When Pd substituting for Cu in Ni3Cu (space group P4/mmm) (1 in 8) is calculated with DFT (PBEsol), the unit-cell edge length a is 2.472 Å, the c lattice constant is 7.016 Å, the doped-site bond distance d_avg, averaged over the 12 nearest neighbours is 2.532 Å and the change in average atomic volume is 1.181 %.
When Sr₂Pd₃CuSb₄ (space group P4̄m2) is calculated with DFT (r2SCAN), the unit-cell edge length a is 4.629 Å and the c lattice constant is 10.86 Å.
When Ca₃Bi₂Sb (space group P6₃/mcm) is calculated with DFT (r2SCAN) (remark: doubtful: the k-mesh, or the interpolation on it, may be too coarse), the unit-cell edge length a is 8.368 Å and the c lattice constant is 6.756 Å.
When Zn₇S₂Te₅ (space group R3m) is calculated with hybrid DFT (HSE06), the unit-cell edge length a is 4.209 Å and the c lattice constant is 72.11 Å.
When Co incorporated on the Au sublattice (Co_Au) in CaYAuSeTe₂ (space group Cmcm) (on 1 of 6 sublattice sites) is calculated with DFT (r2SCAN), the unit-cell edge length a is 4.244 Å, the b lattice parameter is 14.34 Å, the c lattice constant is 10.72 Å, the doped-site bond distance d_avg, averaged over the 4 nearest neighbours is 2.549 Å and the change in average atomic volume is -0.762 %.
We ran DFT (r2SCAN) on Nb₃Mn₂Ru (space group P4/mmm) and found that its unit-cell edge length a is 3.082 Å and its c lattice constant is 9.302 Å.
When F substituting for N in TaNbCN (space group P3m1) (11.1% F) is calculated with DFT (r2SCAN), the unit-cell edge length a is 3.000 Å, the c lattice constant is 5.775 Å, the doped-site bond distance d_avg, averaged over the 6 nearest neighbours is 2.349 Å and the change in average atomic volume is 0.789 %.
We ran DFT (r2SCAN) on Pb substituting for Ti in tetragonal SrTiO3 (space group I4/mcm) (1 in 8) and found that its unit-cell edge length a is 5.552 Å, its c lattice constant is 7.943 Å, its doped-site bond distance d_avg, averaged over the 6 nearest neighbours is 2.103 Å and its change in average atomic volume is 2.745 %.
When Sr2AlInBi4 (space group Pmma) is calculated with DFT (r2SCAN), the unit-cell edge length a is 7.060 Å, the b lattice parameter is 4.819 Å, the c lattice constant is 14.38 Å, the density is 7.829 g/cm3, the mean distance to the closest neighbouring atom is 3.432 Å and the average distance d_avg from In to the 12 nearest atoms is 3.567 Å.
When As incorporated on the Se sublattice (As_Se) (site 1 of 3) in ordered Mg₀.₂Hg₀.₈Se (space group F222) (on 1 of 15 sublattice sites) is calculated with DFT (r2SCAN), the unit-cell edge length a is 6.121 Å, the b lattice parameter is 6.155 Å, the c lattice constant is 30.61 Å, the doped-site bond distance d_avg, averaged over the 4 nearest neighbours is 2.563 Å and the change in average atomic volume is -0.405 %.
When Ti3CuZn2 (space group P4/mmm) is calculated with DFT (r2SCAN), the unit-cell edge length a is 2.807 Å, the c lattice constant is 11.29 Å, the density is 6.308 g/cm3, the mean distance to the closest neighbouring atom is 2.722 Å and the separation of the closest pair of atoms is 2.681 Å.
When Ti incorporated on the Cu sublattice (Ti_Cu) in Cu₂CdGeTe₄ (space group I4̄2m) (on 1 of 8 sublattice sites) is calculated with DFT (r2SCAN), the unit-cell edge length a is 6.225 Å, the c lattice constant is 12.14 Å, the doped-site bond distance d_avg, averaged over the 4 nearest neighbours is 2.726 Å and the change in average atomic volume is 2.578 %.
We ran r²SCAN+D3(BJ) on Se substituting for S (site 1 of 3) in Ga4TeS3 (space group Cm) (1 in 12) and found that its unit-cell edge length a is 16.32 Å, its b lattice parameter is 3.736 Å, its c lattice constant is 6.421 Å, its doped-site bond distance d_avg, averaged over the 3 nearest neighbours is 2.477 Å and its change in average atomic volume is 0.737 %.
We ran DFT (r2SCAN) on ScInAlN3 (space group P3m1) and found that its unit-cell edge length a is 3.394 Å and its c lattice constant is 16.20 Å.
When niobium(III) oxide (space group C2/c) is calculated with DFT (r2SCAN), the unit-cell edge length a is 9.343 Å, the b lattice parameter is 5.236 Å, the c lattice constant is 5.179 Å, the density is 6.874 g/cm3, the mean distance to the closest neighbouring atom is 2.073 Å and the lattice parameter β (conventional cell) is 116.9 degrees.
We ran DFT (r2SCAN) on Hf incorporated on the Sc sublattice (Hf_Sc) in Sc₂Pt₃Al (space group R3̄m) (25% Hf substitution) and found that its unit-cell edge length a is 5.379 Å, its c lattice constant is 12.12 Å, its doped-site bond distance d_avg, averaged over the 16 nearest neighbours is 3.107 Å and its change in average atomic volume is -0.092 %.
We ran DFT (r2SCAN) on Cd₄AsSe₂I (space group I4̄2m) and found that its unit-cell edge length a is 6.283 Å and its c lattice constant is 12.62 Å.
When RbMg4Sb3 (space group R-3m) is calculated with DFT (r2SCAN), the unit-cell edge length a is 4.740 Å and the c lattice constant is 38.85 Å.
When Ag incorporated on the Ir sublattice (Ag_Ir) in Ba₆IrPt₂ (space group R3̄) (on 1 of 4 sublattice sites) is calculated with DFT (r2SCAN), the unit-cell edge length a is 7.879 Å, the c lattice constant is 22.66 Å, the doped-site bond distance d_avg, averaged over the 6 nearest neighbours is 3.344 Å and the change in average atomic volume is 1.550 %.
We ran DFT (r2SCAN) on ordered TaW₀.₈Mo₀.₂ (space group P4/mmm) and found that its unit-cell edge length a is 3.223 Å, its c lattice constant is 16.12 Å, its density is 17.21 g/cm3, its mean distance to the closest neighbouring atom is 2.789 Å and its separation of the closest pair of atoms is 2.786 Å.
We ran DFT (r2SCAN) on MgTiZn6 (space group P4/mmm) and found that its unit-cell edge length a is 3.992 Å and its c lattice constant is 7.595 Å.
We ran DFT (r2SCAN) on Co3Ni5 (space group Cmmm) and found that its unit-cell edge length a is 6.891 Å, its b lattice parameter is 7.136 Å, its c lattice constant is 3.455 Å, its density is 9.194 g/cm3, its mean distance to the closest neighbouring atom is 2.435 Å and its average distance d_avg from Co to the 12 nearest atoms is 2.467 Å.
When Ni₅SnSe₂ (space group I4/mmm) is calculated with r²SCAN+rVV10, the unit-cell edge length a is 3.659 Å, the c lattice constant is 18.10 Å, the density is 7.813 g/cm3, the mean distance to the closest neighbouring atom is 2.382 Å and the mean interlayer spacing ⟨d⟩ is 9.048 Å.
When Al incorporated on the Ga sublattice (Al_Ga) in In₂GaN₃ (space group Cc) (on 1 of 6 sublattice sites) is calculated with DFT (r2SCAN), the unit-cell edge length a is 10.26 Å, the b lattice parameter is 5.933 Å, the c lattice constant is 6.454 Å, the doped-site bond distance d_avg, averaged over the 4 nearest neighbours is 1.916 Å and the change in average atomic volume is -0.510 %.
We ran DFT (r2SCAN) on La substituting for Ac in K2AcBiSe4 (space group P2/m) (1 in 4) and found that its unit-cell edge length a is 7.633 Å, its b lattice parameter is 4.422 Å, its c lattice constant is 8.087 Å, its doped-site bond distance d_avg, averaged over the 6 nearest neighbours is 3.030 Å and its change in average atomic volume is -0.852 %.
We ran DFT (r2SCAN) on In₂BP₃ (space group I4̄m2) and found that its unit-cell edge length a is 3.769 Å, its c lattice constant is 17.23 Å, its density is 4.524 g/cm3, its mean distance to the closest neighbouring atom is 2.317 Å and its separation of the closest pair of atoms is 2.151 Å.
We ran hybrid DFT (HSE06) on BeSnPBi (space group Cc) and found that its unit-cell edge length a is 8.235 Å, its b lattice parameter is 8.236 Å, its c lattice constant is 7.034 Å, its density is 6.244 g/cm3, its mean distance to the closest neighbouring atom is 2.361 Å and its average distance d_avg from Bi to the 2 nearest atoms is 2.549 Å.
When Si incorporated on the N sublattice (Si_N) (site 1 of 7) in Al₈N₇P (space group Cm) (on 1 of 14 sublattice sites) is calculated with DFT (r2SCAN), the unit-cell edge length a is 21.63 Å, the b lattice parameter is 3.249 Å, the c lattice constant is 5.698 Å, the doped-site bond distance d_avg, averaged over the 4 nearest neighbours is 2.250 Å and the change in average atomic volume is 4.955 %.
When Re substituting for Fe (6-fold site) in magnetite (Fe3O4) (space group Fd-3m) (16.7% Re) is calculated with DFT (r2SCAN) (remark: doubtful), the unit-cell edge length a is 8.503 Å, the doped-site bond distance d_avg, averaged over the 6 nearest neighbours is 2.012 Å and the change in average atomic volume is 1.853 %.
When I incorporated on the Se sublattice (I_Se) in germanium diselenide (space group C2/m) (on 1 of 24 sublattice sites) is calculated with r²SCAN+D3(BJ), the unit-cell edge length a is 11.10 Å, the b lattice parameter is 6.158 Å, the c lattice constant is 6.205 Å, the doped-site bond distance d_avg, averaged over the 2 nearest neighbours is 2.753 Å and the change in average atomic volume is 0.820 %.
When CuBiO₃ (space group P2₁/c) is calculated with hybrid DFT (HSE06), the unit-cell edge length a is 6.301 Å, the b lattice parameter is 5.190 Å, the c lattice constant is 8.774 Å, the density is 7.608 g/cm3, the mean distance to the closest neighbouring atom is 1.882 Å and the lattice parameter β (conventional cell) is 102.8 degrees.
When Sc incorporated on the Ta sublattice (Sc_Ta) (site 1 of 2) in 4Hb-tantalum diselenide (space group P6₃/mmc) (on 1 of 16 sublattice sites) is calculated with r²SCAN+D3(BJ), the unit-cell edge length a is 3.487 Å, the c lattice constant is 25.11 Å, the doped-site bond distance d_avg, averaged over the 6 nearest neighbours is 2.615 Å and the change in average atomic volume is 0.777 %.